orthorhombic Fr2 Te3(110) surface (space group #36), 20.8 Å thick layer
functional: rMS-RPBEl
electron affinity: 2.88 eV

rhombohedral Nb3 Te8 V1 (space group #166), isolated sheet, 3 layers thick
functional: r²SCAN+D3(BJ)
remark: not the ground state; doubtful
work function: 4.80 eV

hexagonal Ca2 Hf1 Ir3 (space group #194)
functional: PET-OMat-S (machine-learned potential)
shear modulus (Hill average): 48.46 GPa
Young's modulus (Hill average): 129.5 GPa
elastic constant C11: 213.5 GPa
elastic constant C12: 87.34 GPa
elastic constant C13: 86.41 GPa
elastic constant C33: 238.6 GPa

MgCu2SiSe4 (space group Pmn21), Pd substituting for Cu, 1 in 8
functional: r2SCAN
net spin moment of the cell: 1 μB
largest spin moment on one atom: 0.419 μB

monoclinic Se3 Ti2 (space group #11), neutral vacancy on the selenium sublattice (V_Se) (3-fold site), 30-site supercell, μ_Se at the Se-rich limit
functional: AM05
remark: doubtful: it includes the strain energy of another functional's geometry
formation energy: 3.30 eV

rhombohedral Al7 Ni1 Ru6 (space group #148), zinc-on-aluminum substitution (Zn_Al) (next to 1 Ni and 7 Ru), on 1 of 14 sublattice sites
functional: HSE06
substitution energy: 2.03 eV

In4Sn5 (space group I4/mmm)
functional: PBEsol
remark: doubtful
density of states within about 0.4 eV of the Fermi level: 0.458 states/eV per atom

orthorhombic Ta7 W5 (space group #65), neutral tantalum antisite on the tungsten site (Ta_W) (next to 8 Ta), 24-site supercell, μ_W at the W-rich limit
functional: HSE06
remark: doubtful: it includes the strain energy of another functional's geometry
formation energy: 0.48 eV

cubic W (space group #223), substitutional lutetium dopant (Lu_W) (12-fold site), on 1 of 32 sublattice sites
functional: HSE06
density of states within about 0.4 eV of the Fermi level: 0.406 states/eV per atom

betaII-Li2MnSiO4
functional: RS-DDH
calculated widest gap near the Fermi level: 5.625 eV
calculated gap between filled and empty levels: 5.625 eV
largest spin moment on one atom: 4.293 μB

monoclinic Li1 Mg1 N3 Si1 Sr1 (space group #12)
functional: PBEsol
mean distance from Sr to its 4 nearest neighbours: 2.627 Å

monoclinic Ca1 O2 (space group #15), yttrium-on-calcium substitution (Y_Ca), 12.5% Y substitution
functional: PBEsol
net spin moment of the cell: 1 μB
largest spin moment on one atom: 0.209 μB